DFT results

Formula	Space group	Case	Method	F vacancy migration barrier from a machine-learned potential [eV]
bismuth oxyfluoride (BiOF)	Fddd, orthorhombic	ion: F, by: vacancy	the learned potential PET-MAD (on structures that it relaxed and DFT didn't)	0.14